Simulation summary

Cs2RbFeF6 (space group Fm-3m, cubic), neutral F vacancy (V_{F}), 30-site supercell, all Δμ = 0 relative to the elemental phases
functional: r²SCAN+rVV10
remark: doubtful: it includes the strain energy of another functional's geometry
defect formation enthalpy ΔH_f: 5.06 eV

Fe4Pt3Ni (space group P4/mmm)
functional: HSEsol
computed bandgap energy: 0.00 eV

Pt5P2 (space group C2/c, monoclinic), (001) face, 7.3 Å slab
functional: PET-OMAD-S (machine-learned potential)
γ_surf: 1.59 J/m²

InAl3As3Sb (space group R3m, rhombohedral)
functional: PET-OMAD-S (machine-learned potential)
volume: 25.7 A^3/atom

Ta2Co3Si (space group P63/mmc), (10-10) surface, 8.3 Å film
functional: HSE06
work function φ: 4.47 eV

Cs2CdSnCl6 (space group Fm-3m, cubic), I replacing Cl (I_{Cl}), 1/18 substitution
functional: r2SCAN
unit-cell parameter a: 10.91 angstrom
avg. dopant–NN distance (2 neighbors): 3.004 angstrom
per-atom volume change ΔV/V_0: 2.478 %

InB3N4 (space group P3m1, trigonal), (11-20) face, 4.1 Å slab
functional: r²SCAN+SOC
VBM depth below vacuum: 5.11 eV

SrAg2GeS4 (space group I222, orthorhombic), Na replacing Ag (Na_{Ag}), 1/8 substitution
functional: WC
remark: doubtful: it includes the strain energy of another functional's geometry
ΔE_sub: -1.72 eV

BaAuO2 (space group P63/mmc), (11-20) surface, 10.5 Å film
functional: HSE06
remark: doubtful: a missing or small moment may come from starting with too little spin, or none
computed bandgap energy: 0.00 eV

B8P6SbAs (space group Amm2, orthorhombic)
functional: GFN1-xTB (tight binding)
electron band mass: 0.48 m0

In3Ga2AlSb6 (space group P2, monoclinic), neutral O interstitial (O_{i}), calculated in a cell of 24 atoms
functional: r2SCAN
computed largest energy gap near the Fermi level: 0.404 eV
computed energy gap between occupied and unoccupied states: 0.404 eV

IrSbAs (space group P2_1/c, monoclinic), (001) face, 11.7 Å slab
functional: r2SCAN
average distance from each atom to its closest neighbor: 2.471 angstrom
height difference between the highest and lowest nuclei in the film: 9.955 angstrom
shortest interatomic distance: 2.362 angstrom